At the DFT (r2SCAN) level, BiSnTl (space group P3m1) shows a mean atomic volume of 30.2 Å^3/atom.
At the DFT (r2SCAN) level, LaPrFe2Ge6 (space group Pmn21) (2 + 2 superlattice) (remark: doubtful: it includes the strain energy of another functional's geometry) shows an enthalpy of formation of -0.45 eV/atom.
According to DFT (LDA), ordered InBr0.5Cl0.5 (space group P4/mmm) (superlattice with 1/1 periodicity) has an average electron effective mass of 0.22 m_e.
According to DFT (r2SCAN), ordered Cd0.75Mg0.25Se (space group R3m) has a mean atomic volume of 28.2 Å^3/atom.
At the rVV10 level, Ni2Co2ZrMg (space group Imm2) (superlattice with 1/1 periodicity) shows a magnetic moment of 0.27 Bohr magnetons per atom.
At the hybrid DFT (HSE06) level, BaCsSb (space group P63/mmc) shows a theoretical bandgap energy of 1.04 eV.
At the rev-vdW-DF2 level, a freestanding sheet of SnNi2Te2 (bilayer, 0° twist, Te atop Te) shows a theoretical bandgap energy of 0.00 eV.
At the LAK level, InNiCoSb (space group Pmn21) shows a density of states within about 0.4 eV of the Fermi energy of 0.602 states/eV per atom.
According to evGW@r2SCAN, ordered Sc0.5In0.5N (space group Cmmm) (superlattice with 1/1 periodicity) has a median of the optical transition energies of 6.800 eV.
According to OFR2, W3V (space group Immm) (remark: doubtful: it includes the strain energy of another functional's geometry) has an enthalpy of formation of -0.09 eV/atom.
In the lab, SbNbO4 (stibiocolumbite, Pna21) shows a refractive index of 2.419 (at 589 nm, middle principal value, natural mineral, may contain Ta). According to r2SCAN+rVV10, SbNbO4 (space group Cmc21) has a strong-absorption onset (α = 10 μm⁻¹) of 3.164 eV, a reflectance at 589 nm of 19.15 %, a real refractive index (589 nm) of 2.556, an extinction coefficient at 589 nm of 0.000, a real refractive index (193 nm) of 2.137 and an extinction coefficient at 193 nm of 1.523.
According to DFT (r2SCAN), GaCoMn2 (space group F-43m) (remark: doubtful: the run may have ended in a false, metastable or unconverged electronic or spin state) has a density of states within about 0.4 eV of the Fermi energy of 0.419 states/eV per atom, a spin polarization near the Fermi level of 4.31 % and a max. atomic spin moment m_s of 3.636 μ_B.
According to LDA (VWN), PtIrRh6 (space group P4/nmm) (superlattice with 2/2 periodicity) has a density of states within about 0.4 eV of the Fermi energy of 1.411 states/eV per atom.
According to hybrid DFT (HSE06), MoTe2F (space group R-3m) has a theoretical bandgap energy of 0.00 eV.
At the DFT (PBEsol) level, CuNiLaNaAs2 (space group P-6m2) (superlattice with 2/2 periodicity) shows a mean atomic volume of 19.8 Å^3/atom.
According to DFT (LDA), ordered CaCoSn0.5Si0.5 (space group P21/m) (superlattice with 2/2 periodicity) has a density of states within about 0.4 eV of the Fermi energy of 0.782 states/eV per atom.